| compound | space group | functional | remark | net spin moment [μB/atom] |
|---|---|---|---|---|
| Li3InH | Pm-3m | DFT (PBE) | - | 0.00 |
| InSbSe | P-3m1 | r2SCAN+rVV10 | - | 0.00 |
| Pd5Tl2Se6 | P-3m1 | DFT (r2SCAN) | - | 0.00 |
| NiFeSb2 | P-3m1 | DFT (r2SCAN) | - | 0.00 |
| ordered K0.5Na0.5Te | P63/mmc | r2SCAN+rVV10 | - | 0.00 |
| Zr4P3Te2 | R3m | r2SCAN+rVV10 | - | 0.00 |
| Cu3Y4CaLi2 | P4/mmm | DFT (r2SCAN) | - | 0.00 |
| YCaTlSe3 | Imm2 | r2SCAN+rVV10 | - | 0.00 |
| zirconium(IV) sulfide (ZrS2) | P-3m1 | HSE06+D3 | - | 0.00 |
| NaBC | P63/mmc | DFT (r2SCAN) | - | 0.00 |
| InAuSiTe4 | I-4 | DFT (r2SCAN) | - | 0.00 |
| AuCs2 | Cmcm | DFT (r2SCAN) | - | 0.00 |
| NbCsTeBr4 | Imm2 | DFT (r2SCAN) | - | 0.00 |
| TiLi5P3 | C2/m | r2SCAN+rVV10 | - | 0.00 |
| WTiP2 | P63/mmc | DFT (PBEsol) | - | 0.00 |
| Ga2CdGe2Te2Cl2 | P-3m1 | r2SCAN+D4 | - | 0.00 |
| PdSrLi | P4/nmm | DFT (r2SCAN) | - | 0.00 |
| CoHfGe | Pnma | DFT (r2SCAN) | - | 0.31 |
| PbPd3CsTe2 | R-3m | DFT (r2SCAN) | the magnetic order is undecided | 0.12 |
| germanium monoselenide (GeSe) | Cmc21 | r2SCAN+rVV10 | - | 0.00 |
| PbLu4C2Sb | Pmma | r2SCAN+rVV10 | - | 0.00 |
| OsSbS | P21/c | DFT (r2SCAN) | - | 0.00 |
| GeAsP | Pmc21 | r2SCAN+rVV10 | - | 0.00 |
| r-boron nitride | R3m | r2SCAN+D4 | - | 0.00 |
| cubic dicalcium silicide | - | DFT (r2SCAN) | - | 0.00 |
| Li5SbO5 | C2/m | r2SCAN+rVV10 | - | 0.00 |
| Ni2SrGe2 | I4/mmm | DFT (r2SCAN) | - | 0.00 |
| strontium thiocyanate (Sr(SCN)2) | Pnnm | DFT (PBEsol) | - | 0.00 |
| YSbO4 | P2/c | hybrid DFT (HSE06) | - | 0.00 |
| CsHBr2 | R-3m | DFT (r2SCAN) | - | 0.00 |
| Heusler Ni2LiGe | - | DFT (r2SCAN) | - | 0.00 |
| K2CsP11 | R32 | r2SCAN+rVV10 | - | 0.00 |